DFT results

crystal  system  method  remark  core-level W 4f7/2 binding-energy shift (relative to W bonded to 4 N in gaseous W(NtBu)2(NMe2)2) [eV]
surface-hydroxylated m-HfO₂(-111) (2.3 OH_t and 2.3 OH_br per nm²)  W atom (in C8H19N2OW; bonded to 2 N and O, and to 2 O of the surface) of the adsorbed product of the step O-W(NtBu)2(NMe2)* + H2O → O-W(NtBu)2(OH)* + HNMe2 (earlier: W(NtBu)2(NMe2)2 binds at O-H and loses NMe2 as HNMe2), adsorbate coverage of 0.76 per nm²  PBEsol ΔSCF on r²SCAN+rVV10 geometries  not checked against measurements; the product may have lower forms; less sure for a transition metal in a compound  0.92